r2SCAN+SOC predicts that triclinic C16H26Co2O4P2 [No. 2] has a valence spin splitting of 0.00 meV, a valence spin splitting coefficient α of 0.00 eV Å, a conduction spin splitting of 0.00 meV and a conduction spin splitting coefficient α of 0.00 eV Å.